When H2O adsorbed on a full inhibitor layer of hexamethyldisilazane (bound by SiMe3(NHSiMe3) + H* → SiC3H9* + SiC3H11N; 2.5 per nm²) on amorphous HfO₂ with 6.7 OH/nm² (1.19 nm² surface unit cell, gas-phase pressure of 10 Pa) is calculated with transition-state theory on ωB97M-V//r2SCAN+rVV10 (remark: r2SCAN+rVV10 missed its lab check on layers' densities and losses; one patch of a glass that a learned potential made), the log10 of the equilibrium fractional coverage by the intact molecule at 250 °C, ignoring reactions is -3.0.